According to r2SCAN+rVV10, the band of the O-H stretch of weakly hydrogen-bonded OH bonded to Si (the higher in wavenumber of 2 such; 2 modes per cell) at the reacting site before the step O-H* + SiMe3(NEt2) → O-SiMe2(NEt2)* + CH4 on alpha-cristobalite SiO2 (101) surface carrying 4.9 × 10¹⁴ single silanols/cm² (1.6 nm² supercell) (remark: such values missed their lab check in r2SCAN+rVV10) has an intensity-weighted band center in the harmonic approximation of 3773 cm-1 and a harmonic frequency with H replaced by D of 2748 cm-1.